First-principles data

Formula  Symmetry  expt.  Functional  Result
Janus SnSSe  No. 156  -  rev-vdW-DF2  E_f -0.41 eV/atom
rhombohedral InAlN₂  No. 160  -  PET-OMAD-S (machine-learned potential)  Voigt–Reuss–Hill shear modulus 72.88 GPa; VRH Young's modulus 189.6 GPa; C11 265.5 GPa; C12 101.3 GPa; C13 90.09 GPa; C33 338.4 GPa
tetragonal Cs₄PtNiH₄  No. 123  -  MACE-MPA-0 (machine-learned potential)  Voigt–Reuss–Hill shear modulus 6.40 GPa; VRH Young's modulus 16.27 GPa; C11 25.79 GPa; C12 10.84 GPa; C13 3.64 GPa; C33 20.69 GPa
ε-GaTe  P-6m2  GaTe (monoclinic, C2/m): density 5.44 g/cm³  rev-vdW-DF2  density ρ 5.340 g/cm³; mean NN distance 2.572 Å; a-axis lattice constant 4.110 Å; cell length c 16.78 Å; closest interatomic contact involving gallium 2.450 Å